Compound & Space group & System & Theory & Remark & Ionisation energy [eV] \\
\hline
(010) Pb₅STe₄ surface & C2/m & 6.7 Å thick film & rev-vdW-DF2 & - & 4.36 \\
(10-10) 2H-copper aluminum oxide surface & - & 4.9 Å thick film & r2SCAN+D3(BJ) & - & 4.78 \\
(100) TiBa₂Se₄ surface & I4/mmm & 9.8 Å thick film & r2SCAN+SOC & - & 4.40 \\
(010) GaVO₃ surface & Cmcm & 6.0 Å thick film & r²SCAN & not the ground state & 4.13 \\
SiN2 & Pa-3 & (110) surface, 6.3 Å film & BEEF-vdW & - & 5.90 \\
(010) Ti₂HfGeO₈ surface & Immm & 9.7 Å thick film & r²SCAN & - & 7.56 \\
(11-20) NiAs-type magnesium telluride surface & P6₃/mmc & 10.5 Å thick film & HSE & - & 5.83 \\
(100) HgFr₂F₂Cl₂ surface & I4/mmm & 9.9 Å thick film & r2SCAN+D3(BJ)-ATM & - & 5.64 \\
(100) SnFr₂I₄ surface & I4/mmm & 9.2 Å thick film & GGA-PBEsol & - & 4.62 \\
SnSSe & - & V_Sn⁰ (next to 4 S and 2 Se) in a sheet, simulation box of 24 atoms & GGA-PBEsol & - & 5.76 \\
(010) Bi₂Pb₂RbCs surface & Imm2 & 7.0 Å thick film & r²SCAN & - & 3.58 \\
(100) yttrium indium oxide surface & Pnma & 5.8 Å thick film & HISS & - & 7.16 \\
indium sulfide & - & As_S (site 3 of 3) in a sheet, 1/12 substitution & r²SCAN & doubtful & 6.32 \\
AlBiO₃ & - & film, in (001) orientation,, thickness: approx. 10 Å, indexing: ordered cell, substitution: Ga for outermost Bi & r²SCAN & - & 5.43 \\
(10-11) Al₂SrGe₂O₈ surface & P-3 & 11.9 Å thick film & sX-LDA & - & 7.19 \\
Ga₄Se₃S & C2/m & two-dimensional (2D) nanosheet, 3-layer-thick film & r2SCAN+D3(BJ) & doubtful & 5.61 \\